First-principles data

cubic Pd7 Ti1 (space group No. 225), at 3 GPa by hybrid DFT (HSE06) -> theoretical VBM–CBM gap 0.00 eV
monoclinic Cd2 In3 V1 Zn1 (space group No. 12) by SevenNet-l3i5 (machine-learned potential) -> modulus of rigidity (Hill average) 10.81 GPa, Young's modulus E in the Hill approximation 29.97 GPa, Poisson's ratio (Hill) 0.386, vL (polycrystal) 2.834 km/s, polycrystalline transverse sound velocity 1.222 km/s, Debye temperature (elastic) 145.7 K
rhombohedral C7 Si2 Ti2 W3 (space group No. 160) by DFT (r2SCAN) -> ΔHf 0.08 eV/atom
orthorhombic Al2 Se3 (space group No. 44) by TASK -> theoretical VBM–CBM gap 2.91 eV; vs lab value: Al2 Se3 (wurtzite, P63mc): band gap = 3.1 eV (298 K)